Calculated properties

We ran PBEsol on Pb5S2SeTe2 [I4mm] ((110)-plane biaxial strain: +3%) and found that its E_strain is 14.36 meV atom⁻¹ and its average in-plane stress (tensile positive) is 2.393 GPa.

When Ba6MgPbO2 [Fm-3m] (-1% biaxial strain in the (001) plane) is calculated with PET-MAD-S 1.6 (machine-learned potential), the E_strain is 1.611 meV atom⁻¹ and the average in-plane stress (tensile positive) is -0.763 GPa.

When NbMoIr6 [P-6m2] (+1.6% uniaxial deformation along [1-100]) is calculated with PET-MAD-S 1.6 (machine-learned potential), the E_strain is 4.888 meV atom⁻¹ and the uniaxial stress (+ tensile, − compressive) is 6.791 GPa.

When C6H6N4O2 [P-1] ((100)-plane biaxial strain: -1%) is calculated with r2SCAN+D3(BJ), the E_strain is 0.259 meV atom⁻¹ and the average in-plane stress (tensile positive) is -0.542 GPa.

We ran PET-MAD-S 1.6 (machine-learned potential) on Mg4ZnCdO6 [C2] (+1% uniaxial deformation along [010]) and found that its E_strain is 0.816 meV atom⁻¹ and its uniaxial stress (+ tensile, − compressive) is 2.488 GPa.

When MgGeN2 [R-3m] (-0.5% uniaxial strain along [1-100]) is calculated with PET-OMat-S+D3(BJ) (machine-learned potential), the E_strain is 0.305 meV atom⁻¹ and the uniaxial stress (+ tensile, − compressive) is -2.083 GPa.

When SC16 GaAs ((001)-plane biaxial strain: +0.8%) is calculated with HSE06, the E_strain is 1.192 meV atom⁻¹ and the average in-plane stress (tensile positive) is 1.123 GPa.

When Bi4Te4SeS [P2/m] (-2.25% uniaxial strain along [010]) is calculated with rev-vdW-DF2, the E_strain is 2.918 meV atom⁻¹ and the uniaxial stress (+ tensile, − compressive) is -1.282 GPa.

We ran PET-OMat-S (machine-learned potential) on an atomically thin sheet of ordered SnSe0.5Te0.5 (-2.4% in-plane biaxial strain) and found that its E_strain is 10.09 meV atom⁻¹ and its mean in-plane stress (σxx + σyy)/2 (negative in compression) is -2.826 N/m.

We ran PET-MAD-S 1.6 (machine-learned potential) on Rh4CuAl3 [R-3m] (+0.5% uniaxial deformation along [1-100]) and found that its E_strain is 0.292 meV atom⁻¹ and its uniaxial stress (+ tensile, − compressive) is 1.363 GPa.

When ordered Ge0.5Si0.5O2 [I4_1md] ((001)-plane biaxial strain: -1.5%) is calculated with BEEF-vdW, the E_strain is 5.335 meV atom⁻¹ and the average in-plane stress (tensile positive) is -6.147 GPa.

When ordered Zr0.5Ti0.5Co [Fm-3m] ((111)-plane biaxial strain: -0.8%) is calculated with PET-OMat-S (machine-learned potential), the E_strain is 1.112 meV atom⁻¹ and the average in-plane stress (tensile positive) is -1.495 GPa.

We ran PBEsol on β-HgS (-3.6% uniaxial deformation along [111]) and found that its E_strain is 6.637 meV atom⁻¹ and its uniaxial stress (+ tensile, − compressive) is -2.231 GPa.

We ran PET-OMat-S (machine-learned potential) on FePt5 [C2/m] (+2% equibiaxial strain in (100), other strain components zero) and found that its E_strain is 16.96 meV atom⁻¹ and its average in-plane stress (tensile positive) is 8.547 GPa.

We ran PBEsol on PbCd2STe2 [Imm2] (+1.5% equibiaxial strain in (001), other strain components zero) and found that its E_strain is 3.814 meV atom⁻¹ and its average in-plane stress (tensile positive) is 1.197 GPa.

We ran PET-OMat-S (machine-learned potential) on Nb5MoSn2 [P-4m2] (-3% equibiaxial strain in (001), other strain components zero) and found that its E_strain is 42.21 meV atom⁻¹ and its average in-plane stress (tensile positive) is -13.54 GPa.

When ordered Hg0.4Cd0.6Te [R3m] ((11-20)-plane biaxial strain: -1%) is calculated with PET-OMAD-S (machine-learned potential), the E_strain is 1.230 meV atom⁻¹ and the average in-plane stress (tensile positive) is -0.590 GPa.

When La2Pd2Ag [Cmmm] ((001)-plane biaxial strain: -2%) is calculated with CHGNet 0.3.0 (machine-learned potential), the E_strain is 4.143 meV atom⁻¹ and the average in-plane stress (tensile positive) is -1.387 GPa.

When BeCdPb2As4 [I-4] (-3.6% uniaxial strain along [110], other dimensions held) is calculated with PET-OMAD-S (machine-learned potential), the E_strain is 8.990 meV atom⁻¹ and the uniaxial stress (+ tensile, − compressive) is -3.125 GPa.

When Pb3SnSe2Te2 [P4/mmm] (-1.5% uniaxial strain along [110]) is calculated with PBEsol, the E_strain is 3.102 meV atom⁻¹ and the uniaxial stress (+ tensile, − compressive) is -2.219 GPa.

We ran SevenNet-0 (machine-learned potential) on Ca4H6BrCl [C2/m] (+1.5% uniaxial deformation along [010]) and found that its E_strain is 0.462 meV atom⁻¹ and its uniaxial stress (+ tensile, − compressive) is 0.634 GPa.

We ran PET-OMAD-S (machine-learned potential) on Cd7HgS7Se [R3m] (-1% uniaxial strain along [0001]) and found that its E_strain is 0.493 meV atom⁻¹ and its uniaxial stress (+ tensile, − compressive) is -0.623 GPa.

We ran PBEsol on K2SiAsP [Ima2] (-2.4% uniaxial deformation along [001]) and found that its E_strain is 1.721 meV atom⁻¹ and its uniaxial stress (+ tensile, − compressive) is -0.830 GPa.

We ran MEAM (force field) on Pt8Al [I4/mmm] (-1% uniaxial deformation along [001]) and found that its E_strain is 0.693 meV atom⁻¹ and its uniaxial stress (+ tensile, − compressive) is -1.474 GPa.

We ran PBEsol on ordered Ge0.8Si0.2C [Cm] (+1.5% uniaxial deformation along [010]) and found that its E_strain is 1.908 meV atom⁻¹ and its uniaxial stress (+ tensile, − compressive) is 3.197 GPa.

We ran PET-OMat-S (machine-learned potential) on AlB2-type ZrB2 (-3% uniaxial deformation along [1-100]) and found that its E_strain is 15.59 meV atom⁻¹ and its uniaxial stress (+ tensile, − compressive) is -16.41 GPa.

We ran PET-MAD-S 1.6 (machine-learned potential) on Au8Ag3 [C2/m] (+3% equibiaxial strain in (001), other strain components zero) and found that its E_strain is 22.60 meV atom⁻¹ and its average in-plane stress (tensile positive) is 6.308 GPa.

When L12 FePd3 [Pm-3m] (-0.8% uniaxial deformation along [110]) is calculated with MEAM (force field), the E_strain is 0.414 meV atom⁻¹ and the uniaxial stress (+ tensile, − compressive) is -1.185 GPa.

When Li4UO5 [I4/m] ((001)-plane biaxial strain: +0.75%) is calculated with r2SCAN+rVV10+SOC, the E_strain is 0.581 meV atom⁻¹ and the average in-plane stress (tensile positive) is 1.247 GPa.

We ran PET-OMAD-S (machine-learned potential) on MoZn [I4/mmm] ((100)-plane biaxial strain: +1%) and found that its E_strain is 2.707 meV atom⁻¹ and its average in-plane stress (tensile positive) is 2.915 GPa.

We ran PET-OMAD-S+D3(BJ) (machine-learned potential) on InGa7Se7S [P3m1] (+3% equibiaxial strain in (0001), other strain components zero) and found that its E_strain is 14.72 meV atom⁻¹ and its average in-plane stress (tensile positive) is 3.186 GPa.

We ran PBEsol on GeSe2 [I-42d] ((110)-plane biaxial strain: -0.5%) and found that its E_strain is 0.150 meV atom⁻¹ and its average in-plane stress (tensile positive) is -0.180 GPa.